DFT results

BaGa5 [P6/mmm] | PBEsol | atomic volume: 21.7 Å^3/atom
CuPtHf4 [P4/mmm] | TM | atomic volume: 18.6 Å^3/atom
AlLa3S [Pm-3m] | PBEsol | lowest q = 0 optical phonon frequency ν_opt (minus sign if imaginary): 38.47 1/cm
ordered In0.5Ga0.25Al0.25As0.75P0.25 [Cm], -1% isotropic strain within the (001) plane | PBEsol | lowest q = 0 optical phonon frequency ν_opt (minus sign if imaginary): 46.48 1/cm